Calculated properties

Task: estimate the r²SCAN result for orthorhombic Sr2AgSc2Ge2VO12 (space group Ibca).
Answer: net spin moment 0.00 μ_B/atom

Task: estimate the r²SCAN+rVV10 result for orthorhombic Ba6PtTi2O11 (space group Immm).
Answer: net spin moment 0.00 μ_B/atom